First-principles data

Ag2Rb2F5 in P4/mmm, no. 123 | hybrid DFT (HSE06) | magnitude of the largest Ag magnetic moment within atomic spheres: 0.32 Bohr magnetons
Zn3Mn3As4O16 in P2_1/c, no. 14 | hybrid DFT (HSE06) | magnitude of the largest Mn magnetic moment within atomic spheres: 4.19 Bohr magnetons
RePr3O7 in Cmcm, no. 63 | hybrid DFT (HSE06) (remark: 4f moments left out) | magnitude of the largest Re magnetic moment within atomic spheres: 0.91 Bohr magnetons
Cu2K2CsCl7 in I4/mmm, no. 139 | hybrid DFT (HSE06) | magnitude of the largest Cu magnetic moment within atomic spheres: 0.70 Bohr magnetons
Mn2Cm3Sb3O14 in R-3m, no. 166 | hybrid DFT (HSE06) | largest site-projected moment magnitude in the curium atomic spheres: 6.44 Bohr magnetons | magnitude of the largest Mn magnetic moment within atomic spheres: 4.27 Bohr magnetons
FeSr2O3I in P4/nmm, no. 129 | hybrid DFT (HSE06) | magnitude of the largest Fe magnetic moment within atomic spheres: 3.81 Bohr magnetons | magnitude of the largest O magnetic moment within atomic spheres: 0.20 Bohr magnetons
Cs3Cd2MnBr9 in P-3m1 | hybrid DFT (HSE06) | magnitude of the largest Mn magnetic moment within atomic spheres: 4.54 Bohr magnetons
Mo2K3Cl9 in P6_3/m, no. 176 | hybrid DFT (HSE06) | magnitude of the largest Mo magnetic moment within atomic spheres: 1.96 Bohr magnetons
perovskite NiNaF3 | hybrid DFT (HSE06) | magnitude of the largest Ni magnetic moment within atomic spheres: 1.75 Bohr magnetons [measured: ordered moment = 2.2 μB (perovskite, for Ni, neutron diffraction)]
C5H11CuNO7S in P21 | hybrid DFT (HSE06) | magnitude of the largest Cu magnetic moment within atomic spheres: 0.76 Bohr magnetons
Mg2AgK3F9 in C2/m, no. 12 | hybrid DFT (HSE06) | magnitude of the largest Ag magnetic moment within atomic spheres: 0.64 Bohr magnetons
TiNa2CsCl6 in P1, no. 1 | hybrid DFT (HSE06) | magnitude of the largest Ti magnetic moment within atomic spheres: 0.84 Bohr magnetons
CoGaAlO4 in P4122 | hybrid DFT (HSE06) | magnitude of the largest Co magnetic moment within atomic spheres: 2.52 Bohr magnetons
NiTl3K3F8 in R-3m, no. 166 | hybrid DFT (HSE06) | magnitude of the largest Ni magnetic moment within atomic spheres: 1.77 Bohr magnetons
MnSr2TlCl8 in P2/m, no. 10 | hybrid DFT (HSE06) | magnitude of the largest Mn magnetic moment within atomic spheres: 3.74 Bohr magnetons
Cu3O2 in R-3m, no. 166 | hybrid DFT (HSE06) | magnitude of the largest Cu magnetic moment within atomic spheres: 0.31 Bohr magnetons